{"compound": "a-Al2Y", "system": "melt-quenched", "method": "PBEsol", "remark": "a learned potential made the glass", "ρ [g/cm^3]": 3.70, "volume change from the Fd-3m crystal with as many atoms (uncertain by 0.5 points or more) [%]": 7.6}